Sc<sub>2</sub>Se<sub>3</sub> in C2/m, #12
functional: r²SCAN+rVV10
volume: 23.8 Å³ per atom

AlTiNS<sub>2</sub> in Pm, #6
functional: r²SCAN+rVV10
volume: 15.0 Å³ per atom

Ba2Ca3O5 in C2/m
functional: r²SCAN
volume: 16.4 Å³ per atom

BaCu<sub>2</sub>NbN<sub>3</sub> in P2<sub>1</sub>/m, #11, NM calculation
functional: r²SCAN
volume: 14.3 Å³ per atom

ZnInTe in P3m1, #156
functional: r²SCAN+rVV10
volume: 28.9 Å³ per atom

SrCoMoN<sub>3</sub> in P2<sub>1</sub>/c, #14
functional: r²SCAN
volume: 14.6 Å³ per atom

Ba<sub>5</sub>Sb<sub>3</sub> in P6<sub>3</sub>/mcm, #193
functional: r²SCAN+rVV10
volume: 42.5 Å³ per atom

MnCoIr<sub>2</sub> in P4/mmm, #123
functional: r²SCAN
volume: 13.1 Å³ per atom

Fe7Pd4Ga in P-3m1
functional: r²SCAN
volume: 13.3 Å³ per atom

Mg2TiO3 in Immm
functional: r²SCAN+U
volume: 9.9 Å³ per atom

CeCoB<sub>4</sub> in I4/mmm, #139
functional: r²SCAN
volume: 10.2 Å³ per atom

Ba3SnO5 in Pnma, no spin
functional: r²SCAN
volume: 18.6 Å³ per atom

Ag<sub>2</sub>IrWO<sub>6</sub> in P-1, #2
functional: r²SCAN
volume: 13.7 Å³ per atom

Cu5InTe4 in Cm
functional: r²SCAN+rVV10
volume: 23.4 Å³ per atom

Sr<sub>3</sub>SnO<sub>4</sub> in R3m, #160
functional: r²SCAN
volume: 17.2 Å³ per atom

Be<sub>5</sub>CN<sub>2</sub> in R-3m, #166
functional: r²SCAN
volume: 7.5 Å³ per atom